r²SCAN gives the C-P pair (C_{Si}–P_{Si}) in beta-silicon nitride (Cs geometry, charge q = +1) an average C–N bond length over 3 bonds to the defect C of 1.398 angstrom, a minimum P-N bond distance at the defect site of 1.544 angstrom and a net μ_spin of 0 μ_B.